Computed values

With DFT-PBEsol, we obtain for polar orthorhombic (Pca21) ZrO2 with Gd on 6.25% of the cation sites, Ti on 3.12% of the cation sites and compensating vacancies on 1.56% of the O sites (stress-free, one quasi-random Zr29Gd2TiO63 cell, single domain, axis 1 the long one and 3 along the polarization as counted from fluorite) (remark: not checked against measurements) a stiffness coefficient C44 of 72 GPa, a stiffness coefficient C55 of 69 GPa and a stiffness coefficient C66 of 104 GPa. With DFT (LDA), we obtain for polar orthorhombic HfO2 (space group 29) with a cation-site Si fraction of 9.38% (stress-free, one quasi-random Hf29Si3O64 cell, single domain, axis 1 the long one and 3 along the polarization as counted from fluorite) (remark: not checked against measurements) a stiffness coefficient C44 of 78 GPa, a stiffness coefficient C55 of 23 GPa and a stiffness coefficient C66 of 96 GPa. Calculations on vacancy-compensated Ca-doped Pca2₁ ZrO2, Ca on 3.12% of cation sites and vacancies on 1.56% of O sites ((111) film at +1% biaxial strain, one quasi-random Zr31CaO63 cell, single domain, axis 1 the long one and 3 along the polarization as counted from fluorite) with DFT (LDA) (remark: not checked against measurements) yield a stiffness coefficient C44 of 78 GPa, a stiffness coefficient C55 of 78 GPa and a stiffness coefficient C66 of 110 GPa. With DFT (LDA), we obtain for vacancy-compensated Lu-doped Pca2₁ HfO2, Lu on 12.5% of cation sites and vacancies on 3.12% of O sites (stress-free, one quasi-random Hf28Lu4O62 cell, single domain, axis 1 the long one and 3 along the polarization as counted from fluorite) (remark: not checked against measurements) a stiffness coefficient C44 of 76 GPa, a stiffness coefficient C55 of 67 GPa and a stiffness coefficient C66 of 106 GPa. Calculations on cation–anion codoped Pca2₁ HfO2 (Sc on 3.12% of cation sites, H on 1.56% of anion sites) (stress-free, one quasi-random Hf31ScO63H cell, single domain, axis 1 the long one and 3 along the polarization as counted from fluorite) with DFT-HSE06 (remark: not checked against measurements) yield a stiffness coefficient C44 of 97 GPa, a stiffness coefficient C55 of 91 GPa and a stiffness coefficient C66 of 132 GPa. With DFT-PBEsol, we obtain for vacancy-compensated Al-doped Pca2₁ Hf0.5Zr0.5O2, Al on 6.25% of cation sites and vacancies on 1.56% of O sites ((001) film at +2% biaxial strain, one quasi-random Hf15Zr15Al2O63 cell, single domain, axis 1 the long one and 3 along the polarization as counted from fluorite) (remark: not checked against measurements) a stiffness coefficient C44 of 67 GPa, a stiffness coefficient C55 of 32 GPa and a stiffness coefficient C66 of 75 GPa. Calculations on vacancy-compensated Gd-doped Pca2₁ Hf0.25Zr0.75O2, Gd on 12.5% of cation sites and vacancies on 3.12% of O sites (stress-free, one quasi-random Zr21Hf7Gd4O62 cell, single domain, axis 1 the long one and 3 along the polarization as counted from fluorite) with DFT-r2SCAN (remark: not checked against measurements; the polar phase is strongly distorted; a more distorted form of the stress-free polar phase is lower; linear only in small strains) yield a stiffness coefficient C44 of 49 GPa, a stiffness coefficient C55 of 44 GPa and a stiffness coefficient C66 of 60 GPa. Calculations on vacancy-compensated La-doped Pca2₁ Hf0.75Zr0.25O2, La on 12.5% of cation sites and vacancies on 3.12% of O sites (stress-free, one quasi-random Hf21Zr7La4O62 cell, single domain, axis 1 the long one and 3 along the polarization as counted from fluorite) with DFT-PBEsol (remark: not checked against measurements) yield a stiffness coefficient C44 of 70 GPa, a stiffness coefficient C55 of 61 GPa and a stiffness coefficient C66 of 79 GPa. With r²SCAN+rVV10, we obtain for polar orthorhombic (Pca21) Hf0.75Zr0.25O2 with Sc on 6.25% of the cation sites and compensating vacancies on 1.56% of the O sites (stress-free, one quasi-random Hf23Zr7Sc2O63 cell, single domain, axis 1 the long one and 3 along the polarization as counted from fluorite) (remark: not checked against measurements) a stiffness coefficient C44 of 89 GPa, a stiffness coefficient C55 of 89 GPa and a stiffness coefficient C66 of 126 GPa. Calculations on cation–anion codoped Pca2₁ HfO2 (Y on 6.25% of cation sites, F on 3.12% of anion sites) (stress-free, one quasi-random Hf30Y2O62F2 cell, single domain, axis 1 the long one and 3 along the polarization as counted from fluorite) with r²SCAN+rVV10 (remark: not checked against measurements) yield a stiffness coefficient C44 of 95 GPa, a stiffness coefficient C55 of 94 GPa and a stiffness coefficient C66 of 133 GPa. With r²SCAN+rVV10, we obtain for vacancy-compensated Y-doped Pca2₁ HfO2, Y on 6.25% of cation sites and vacancies on 1.56% of O sites ((111) film at 0% biaxial strain, one quasi-random Hf30Y2O63 cell, single domain, axis 1 the long one and 3 along the polarization as counted from fluorite) (remark: not checked against measurements) a stiffness coefficient C44 of 92 GPa, a stiffness coefficient C55 of 86 GPa and a stiffness coefficient C66 of 125 GPa. With r²SCAN+rVV10, we obtain for polar orthorhombic (Pca21) Hf0.5Zr0.5O2 with Ge on 6.25% of the cation sites and Ti on 6.25% of the cation sites (stress-free, one quasi-random Hf14Zr14Ge2Ti2O64 cell, single domain, axis 1 the long one and 3 along the polarization as counted from fluorite) (remark: not checked against measurements) a stiffness coefficient C44 of 82 GPa, a stiffness coefficient C55 of 58 GPa and a stiffness coefficient C66 of 107 GPa. With DFT-HSE06, we obtain for polar orthorhombic (Pca21) Hf0.5Zr0.5O2 with Ti on 12.5% of the cation sites (stress-free, one quasi-random Hf14Zr14Ti4O64 cell, single domain, axis 1 the long one and 3 along the polarization as counted from fluorite) (remark: not checked against measurements) a stiffness coefficient C44 of 85 GPa, a stiffness coefficient C55 of 53 GPa and a stiffness coefficient C66 of 108 GPa. Calculations on cation–anion codoped Pca2₁ Hf0.5Zr0.5O2 (La on 3.12% of cation sites, F on 1.56% of anion sites) (stress-free, one quasi-random Zr16Hf15LaO63F cell, single domain, axis 1 the long one and 3 along the polarization as counted from fluorite) with DFT-HSE06 (remark: not checked against measurements) yield a stiffness coefficient C44 of 92 GPa, a stiffness coefficient C55 of 81 GPa and a stiffness coefficient C66 of 121 GPa. Calculations on polar orthorhombic (Pca21) ZrO2 with Co on 6.25% of the cation sites and compensating vacancies on 3.12% of the O sites (stress-free, one quasi-random Zr30Co2O62 cell, single domain, axis 1 the long one and 3 along the polarization as counted from fluorite) with r²SCAN+rVV10 (remark: not checked against measurements) yield a stiffness coefficient C44 of 74 GPa, a stiffness coefficient C55 of 70 GPa and a stiffness coefficient C66 of 104 GPa. Calculations on vacancy-compensated Zn-doped Pca2₁ Hf0.5Zr0.5O2, Zn on 3.12% of cation sites and vacancies on 1.56% of O sites ((111) film at -2% biaxial strain, one quasi-random Zr16Hf15ZnO63 cell, single domain, axis 1 the long one and 3 along the polarization as counted from fluorite) with DFT (LDA) (remark: not checked against measurements) yield a stiffness coefficient C44 of 85 GPa, a stiffness coefficient C55 of 93 GPa and a stiffness coefficient C66 of 130 GPa. Calculations on polar orthorhombic (Pca21) ZrO2 with Sc on 3.12% of the cation sites and V on 3.12% of the cation sites (stress-free, one quasi-random Zr30ScVO64 cell, single domain, axis 1 the long one and 3 along the polarization as counted from fluorite) with DFT-HSE06 (remark: not checked against measurements) yield a stiffness coefficient C44 of 81 GPa, a stiffness coefficient C55 of 65 GPa and a stiffness coefficient C66 of 104 GPa. With DFT-PBEsol, we obtain for vacancy-compensated Ba-doped Pca2₁ Hf0.5Zr0.5O2, Ba on 6.25% of cation sites and vacancies on 3.12% of O sites ((001) film at +2% biaxial strain, one quasi-random Hf15Zr15Ba2O62 cell, single domain, axis 1 the long one and 3 along the polarization as counted from fluorite) (remark: not checked against measurements) a stiffness coefficient C44 of 72 GPa, a stiffness coefficient C55 of 53 GPa and a stiffness coefficient C66 of 71 GPa. With DFT-HSE06, we obtain for polar orthorhombic (Pca21) Hf0.5Zr0.5O2 with La on 6.25% of the cation sites and Ta on 6.25% of the cation sites (stress-free, one quasi-random Hf14Zr14La2Ta2O64 cell, single domain, axis 1 the long one and 3 along the polarization as counted from fluorite) (remark: not checked against measurements) a stiffness coefficient C44 of 88 GPa, a stiffness coefficient C55 of 77 GPa and a stiffness coefficient C66 of 117 GPa. Calculations on Y,Ti-codoped polar orthorhombic (Pca2_1) Hf0.5Zr0.5O2 with Y on 6.25% and Ti on 3.12% of the cation sites and compensating vacancies on 1.56% of the O sites (stress-free, one quasi-random Zr15Hf14Y2TiO63 cell, single domain, axis 1 the long one and 3 along the polarization as counted from fluorite) with DFT-PBEsol (remark: not checked against measurements) yield a stiffness coefficient C44 of 77 GPa, a stiffness coefficient C55 of 75 GPa and a stiffness coefficient C66 of 112 GPa. With DFT-PBEsol, we obtain for vacancy-compensated Sr-doped Pca2₁ ZrO2, Sr on 6.25% of cation sites and vacancies on 3.12% of O sites (stress-free, one quasi-random Zr30Sr2O62 cell, single domain, axis 1 the long one and 3 along the polarization as counted from fluorite) (remark: not checked against measurements) a stiffness coefficient C44 of 76 GPa, a stiffness coefficient C55 of 68 GPa and a stiffness coefficient C66 of 94 GPa. With DFT-r2SCAN, we obtain for polar orthorhombic (Pca21) ZrO2 with Al on 6.25% of the cation sites and compensating vacancies on 1.56% of the O sites ((111) film at +1% biaxial strain, one quasi-random Zr30Al2O63 cell, single domain, axis 1 the long one and 3 along the polarization as counted from fluorite) (remark: not checked against measurements) a stiffness coefficient C44 of 65 GPa, a stiffness coefficient C55 of 39 GPa and a stiffness coefficient C66 of 76 GPa. Calculations on ferroelectric orthorhombic (Pca2_1) Hf0.25Zr0.75O2 with 4.69% uncompensated oxygen vacancies (per O site) (stress-free, one quasi-random Zr24Hf8O61 cell, single domain, axis 1 the long one and 3 along the polarization as counted from fluorite) with DFT-HSE06 (remark: not checked against measurements) yield a stiffness coefficient C44 of 91 GPa, a stiffness coefficient C55 of 86 GPa and a stiffness coefficient C66 of 126 GPa. Calculations on vacancy-compensated Ca-doped Pca2₁ HfO2, Ca on 6.25% of cation sites and vacancies on 3.12% of O sites ((111) film at +2% biaxial strain, one quasi-random Hf30Ca2O62 cell, single domain, axis 1 the long one and 3 along the polarization as counted from fluorite) with DFT-r2SCAN (remark: not checked against measurements) yield a stiffness coefficient C44 of 75 GPa, a stiffness coefficient C55 of 51 GPa and a stiffness coefficient C66 of 87 GPa.